First-principles data

| compound | space group | system | functional | remark | electron affinity [eV] |
|---|---|---|---|---|---|
| RbAg3Se2 | No. 12 | (100) slab, film thickness 15.0 Å | HSE | - | 3.56 |
| Cs5H4Br | No. 12 | (100) slab, film thickness 13.2 Å | r2SCAN+D3(BJ) | - | 0.34 |
| CaBiS2Br | No. 12 | (100) slab, film thickness 13.2 Å | vdW-DF3-opt2 | - | 4.50 |
| CuGeNO | Pmc21 | (010) surface, 13.5 Å film | r2SCAN+D3(BJ) | - | 4.74 |
| Na2UO4 | Pbam | (100) surface, 11.4 Å film | HISS+SOC | doubtful: the k-points may have missed a band edge, or a crossing of bands | 2.96 |
| K2SnBr4 | C2/m | (100) surface, 6.2 Å film | GGA-PBEsol | - | 2.27 |
| BiSb3Te6 | - | slab cut parallel to the (010) plane, thickness t ≈ 8 Å (ordered-cell indices), S substitution at the outermost Te sites | HISS | - | 4.30 |
| AgZnPO4 | No. 82 | (100) slab, film thickness 12.8 Å | HSEsol | - | 4.36 |
| Po | R-3m | (10-10) surface, 5.5 Å film | r²SCAN | - | 4.05 |
| sigma-Ni2P2O7 | - | (010) slab, film thickness 4.9 Å | r²SCAN | not the ground state | 5.19 |
| Al2BPAs2 | P3m1 | (11-20) surface, 3.7 Å film | HSE | - | 4.17 |
| Y2Te3 | No. 70 | (001) slab, film thickness 12.9 Å | HISS | - | 3.67 |
| RbLiO | No. 62 | (100) slab, film thickness 9.7 Å | HSE | - | 1.06 |
| CsCu2Cl2I | P21/m | (100) surface, 21.2 Å film | GAM | - | 2.35 |
| Ca2CdO3 | No. 71 | (001) slab, film thickness 5.0 Å | r2SCAN+D3(BJ) | - | 1.87 |
| Cs2In2As2O | C2/m | (010) surface, 10.8 Å film | AM05 | - | 2.54 |